Simulation summary

When TiIrBe₂ (Fm3̄m, #225) is calculated with r²SCAN, the enthalpy of formation is -0.60 eV/atom.

When Os₂FeSb (Fm3̄m, #225) is calculated with r²SCAN, the enthalpy of formation is 0.39 eV/atom.

When Cu₂MoTe₄ (I4̄2m, #121) is calculated with r²SCANh, the enthalpy of formation is -0.17 eV/atom.

We ran r²SCAN on PdPt₅ (P3̄m1, #164) and found that its enthalpy of formation is 0.00 eV/atom.